Computed values

Within PBEsol ΔSCF on r2SCAN+rVV10 geometries, a surface Hf atom (bonded to 6 O, and to Cl of the adsorbate; 1.6 Å below the adsorbate-free surface's top heavy atom; one of 2 alike) beside the adsorbed product of the step O-H* + TiCl4 → O-TiCl3* + HCl on hydroxylated m-HfO2(-111) slab with 2.3 singly coordinated and 2.3 bridge-bonded OH groups per nm² of surface (adsorbed at a surface density of 0.76 × 10¹⁴ per cm²) (remark: its lab check passed, but had no case like this; the product may have lower forms; less sure for a transition metal in a compound) is found to have a ΔBE(Hf 4f7/2) vs. the substrate peak of 0.21 eV.

Within HSE06 ΔSCF on r2SCAN+rVV10 geometries, a Hf atom (in C13H17Hf; bonded to 11 C, and to O of the surface) of the adsorbed product of the step O-H* + Hf(MeCp)2Me(OMe) → O-Hf(MeCp)2Me* + MeOH on α-cristobalite SiO2 (101) with silanol number α_OH = 4.9 nm⁻² (single silanols) (adsorbed at a surface density of 0.61 × 10¹⁴ per cm²) (remark: not checked against measurements; the product may have lower forms; less sure for a transition metal in a compound) is found to have a core-level Hf 4f7/2 binding-energy shift (relative to Hf bonded to O and 11 C in gaseous Hf(MeCp)2Me(OMe)) of 0.51 eV.